First-principles data

compound & space group & theory & remark & formation energy [eV per atom] \\
\hline
SrInB2O6 & R-3, rhombohedral & DFT (r2SCAN) & - & -2.4 \\
WRuCoPd & Pmmm, orthorhombic & DFT (r2SCAN) & - & 0.1 \\
Ca2Mg3La & P4/mmm, tetragonal & SevenNet-0 (machine-learned potential) & - & -0.1 \\
Hf3Au & Pm-3n, cubic & BEEF-vdW & - & -0.2 \\
V6AlSb & Pm-3 & AM05 & doubtful: it includes the strain energy of another functional's geometry & -0.2 \\
ScPdAgZn & F-43m & mBEEF & - & -0.6 \\
HfGeSe & P4/nmm, tetragonal & PET-OMAD-S (machine-learned potential) & - & -1.0 \\
ZrVW2 & P4/mmm, tetragonal & hybrid DFT (HSE06) & - & 0.2 \\
CsNa2BN2 & I4/mmm & PET-OMAD-S (machine-learned potential) & - & -0.6 \\
Sn3S3Se2Te & P3m1, trigonal & r2SCAN+rVV10 & - & -0.4 \\
Pb3MgS2Se2 & R3m, rhombohedral & DFT (r2SCAN) & - & -0.9 \\
Sc3GaSe4Te2 & C2, monoclinic & PET-OMAD-S (machine-learned potential) & - & -1.2 \\
WPO4 & Amm2, orthorhombic & DFT (r2SCAN) & - & -1.9 \\
TiCr5 & C2/m, monoclinic & OFR2 & - & 0.1 \\
W2Se3Te & P-6m2 & SCAN+rVV10 & - & -0.4 \\
infinite-layer SrCuO2 & P4/mmm, tetragonal & DFT (r2SCAN) & - & -2.0 \\